First-principles data

According to r2SCAN, CaSn₂O₅ (Cmcm, No. 63) has a shear modulus of 48.8 GPa, a Young's modulus of 131 GPa, a Poisson ratio of 0.35, a density of 5.21 g/cm³, a hydrostatic bulk modulus of 142 GPa and a universal anisotropy index of 0.98.